First-principles data

underdense amorphous InGaZnO$_4$ of density 4.75 g/cm³, Zn atom (bonded to 4 O; 3.27 Å from the defect) at an O vacancy with one H 4.3 Å away (charge +1; as H on metal; the missing O was bonded to 2 In and 1 Ga; the metals nearest to the vacant site are Ga at 1.9 Å, In at 2.4 Å, In at 2.9 Å, Zn at 3.3 Å and Zn at 4.0 Å); r2SCAN (remark: not checked against measurements; a learned potential made the glass; without the cell's charged background, about 0.2 eV higher per unit of positive charge; with the core hole its sign may differ); initial-state Zn 1s binding-energy shift (relative to its element's mean in the defect-free film) 0.64 eV; initial-state Zn 1s binding-energy shift (relative to the same atom without the defect) 0.14 eV
amorphous ternary oxide containing indium and zinc in a mole ratio of 1 to 5, Zn atom (bonded to 4 O; 3.79 Å from the defect) at interstitial H (charge -1; as H on metal; nearest metals Zn at 1.7 Å, Zn at 1.7 Å, Zn at 1.7 Å, Zn at 3.3 Å and Zn at 3.4 Å); r2SCAN (remark: not checked against measurements; a learned potential made the glass; usually not the lowest form at this charge; without the cell's charged background, about 0.2 eV higher per unit of positive charge; with the core hole its sign may differ); initial-state Zn 1s binding-energy shift (relative to its element's mean in the defect-free film) -0.01 eV; initial-state Zn 1s binding-energy shift (relative to the same atom without the defect) 0.02 eV
amorphous ternary oxide containing gallium and zinc in a mole ratio of 1 to 5, Zn atom (bonded to 4 O; 3.96 Å from the defect) (the higher in shift of 2 such) at an O vacancy (charge +2; the missing O was bonded to 1 Ga and 3 Zn; nearest metals Zn at 2.3 Å, Zn at 2.4 Å, Zn at 2.5 Å, Ga at 3.1 Å and Zn at 3.4 Å); r2SCAN (remark: not checked against measurements; a learned potential made the glass; includes a lasting rearrangement of the glass; without the cell's charged background, about 0.2 eV higher per unit of positive charge; with the core hole its sign may differ); initial-state Zn 1s binding-energy shift (relative to its element's mean in the defect-free film) 0.08 eV; initial-state Zn 1s binding-energy shift (relative to the same atom without the defect) -0.07 eV
amorphous In-Ga-Zn oxide (In:Ga:Zn = 1:3:6), Zn atom (bonded to 4 O; 3.82 Å from the defect) at an O vacancy (charge 0; the missing O was bonded to 1 Ga and 2 Zn; nearest metals Zn at 1.3 Å, Ga at 1.6 Å, Ga at 2.8 Å, Zn at 2.9 Å and Zn at 3.4 Å); r2SCAN (remark: not checked against measurements; a learned potential made the glass; with the core hole its sign may differ); initial-state Zn 1s binding-energy shift (relative to its element's mean in the defect-free film) 0.03 eV; initial-state Zn 1s binding-energy shift (relative to the same atom without the defect) 0.07 eV
amorphous Ga-Zn oxide (Ga:Zn = 1:2), Zn atom (bonded to 5 O; 2.16 Å from the defect) at an O vacancy holding two H (charge +2; as one H on metal and a hydroxyl; the missing O was bonded to 1 Ga and 3 Zn; nearest metals Zn at 1.7 Å, Zn at 2.0 Å, Zn at 2.9 Å, Ga at 3.0 Å and Zn at 3.1 Å); r2SCAN (remark: not checked against measurements; a learned potential made the glass; includes a lasting rearrangement of the glass; without the cell's charged background, about 0.2 eV higher per unit of positive charge; with the core hole its sign may differ); initial-state Zn 1s binding-energy shift (relative to its element's mean in the defect-free film) 0.01 eV; initial-state Zn 1s binding-energy shift (relative to the same atom without the defect) 0.58 eV
amorphous 5:1:6 indium-gallium-zinc oxide, Zn atom (bonded to 5 O; 3.65 Å from the defect) at interstitial H (charge -1; as H on metal; nearest metals Zn at 1.7 Å, Zn at 1.8 Å, Zn at 2.9 Å, Zn at 2.9 Å and In at 3.1 Å); r2SCAN (remark: not checked against measurements; a learned potential made the glass; usually not the lowest form at this charge; without the cell's charged background, about 0.2 eV higher per unit of positive charge; with the core hole its sign may differ); initial-state Zn 1s binding-energy shift (relative to its element's mean in the defect-free film) -0.09 eV; initial-state Zn 1s binding-energy shift (relative to the same atom without the defect) 0.05 eV
amorphous In-Zn oxide (In:Zn = 2:1), Zn atom (bonded to 4 O; 2.95 Å from the defect) at an O vacancy holding one H (charge -1; as H on metal; the missing O was bonded to 3 In; nearest metals In at 1.9 Å, In at 2.0 Å, In at 2.7 Å, Zn at 3.0 Å and Zn at 3.1 Å); r2SCAN (remark: not checked against measurements; a learned potential made the glass; it may ionize in a larger cell; metals trap two of the electrons, and in HSE06 such forms are almost never as stable as charge +1; without the cell's charged background, about 0.2 eV higher per unit of positive charge; with the core hole its sign may differ); initial-state Zn 1s binding-energy shift (relative to its element's mean in the defect-free film) 0.43 eV; initial-state Zn 1s binding-energy shift (relative to the same atom without the defect) 0.08 eV
amorphous In-Zn oxide (In:Zn = 1:3), Zn atom (neighbours O at 1.93, 1.96 and 1.96 Å; H at 1.84 Å; nearest metal In at 3.09 Å; 1.84 Å from the defect) at an O vacancy holding one H (charge +1; as H on metal; the missing O was bonded to 1 In and 3 Zn; nearest metals In at 1.8 Å, Zn at 2.1 Å, Zn at 2.2 Å, Zn at 2.2 Å and In at 3.3 Å); r2SCAN (remark: not checked against measurements; a learned potential made the glass; without the cell's charged background, about 0.2 eV higher per unit of positive charge; with the core hole its sign may differ); initial-state Zn 1s binding-energy shift (relative to its element's mean in the defect-free film) 0.53 eV; initial-state Zn 1s binding-energy shift (relative to the same atom without the defect) 0.68 eV
amorphous ternary oxide containing gallium and zinc in a mole ratio of 1 to 1, Zn atom (bonded to 4 O; 3.61 Å from the defect) at interstitial H (charge +1; as a hydroxyl; nearest metals Zn at 2.4 Å, Zn at 2.5 Å, Zn at 2.5 Å, Ga at 3.0 Å and Zn at 3.0 Å); r2SCAN (remark: not checked against measurements; a learned potential made the glass; without the cell's charged background, about 0.2 eV higher per unit of positive charge; with the core hole its sign may differ); initial-state Zn 1s binding-energy shift (relative to its element's mean in the defect-free film) 0.15 eV; initial-state Zn 1s binding-energy shift (relative to the same atom without the defect) 0.02 eV
amorphous In-Ga-Zn oxide (In:Ga:Zn = 5:1:3), Zn atom (bonded to 4 O; 2.81 Å from the defect) at interstitial H (charge -1; as a hydroxyl; nearest metals Zn at 2.5 Å, Zn at 2.8 Å, In at 2.8 Å, In at 2.8 Å and Zn at 2.8 Å); r2SCAN (remark: not checked against measurements; a learned potential made the glass; it may ionize in a larger cell; metals trap two of the electrons, and in HSE06 such forms are almost never as stable as charge +1; includes a lasting rearrangement of the glass; without the cell's charged background, about 0.2 eV higher per unit of positive charge; with the core hole its sign may differ); initial-state Zn 1s binding-energy shift (relative to its element's mean in the defect-free film) -0.02 eV; initial-state Zn 1s binding-energy shift (relative to the same atom without the defect) 0.00 eV
amorphous ternary oxide containing indium and zinc in a mole ratio of 1 to 2, Zn atom (bonded to 5 O; to 4 O without the defect; 3.41 Å from the defect) at an O vacancy holding one H (charge +1; as H on metal; the missing O was bonded to 2 In and 2 Zn; nearest metals Zn at 1.9 Å, In at 2.1 Å, In at 2.2 Å, Zn at 2.7 Å and Zn at 3.4 Å); r2SCAN (remark: not checked against measurements; a learned potential made the glass; includes a lasting rearrangement of the glass; without the cell's charged background, about 0.2 eV higher per unit of positive charge; with the core hole its sign may differ); initial-state Zn 1s binding-energy shift (relative to its element's mean in the defect-free film) -0.19 eV; initial-state Zn 1s binding-energy shift (relative to the same atom without the defect) -0.09 eV
amorphous ternary oxide containing gallium and zinc in a mole ratio of 5 to 1, Zn atom (neighbours O at 1.88, 1.95, 2.00 and 2.07 Å; nearest metal Ga at 2.98 Å; 2.33 Å from the defect) at interstitial H (charge +1; as a hydroxyl; nearest metals Ga at 2.3 Å, Zn at 2.3 Å, Ga at 2.6 Å, Ga at 2.7 Å and Ga at 2.8 Å); r2SCAN (remark: not checked against measurements; a learned potential made the glass; includes a lasting rearrangement of the glass; without the cell's charged background, about 0.2 eV higher per unit of positive charge; with the core hole its sign may differ); initial-state Zn 1s binding-energy shift (relative to its element's mean in the defect-free film) -0.01 eV; initial-state Zn 1s binding-energy shift (relative to the same atom without the defect) 0.38 eV